Crystal, Symmetry, System, Method, Largest atomic spin magnetic moment [μ_B]
Sn2MnSe3S3, Cm, (001) plane strained biaxially by +0.5%, r2SCAN+rVV10, 3.367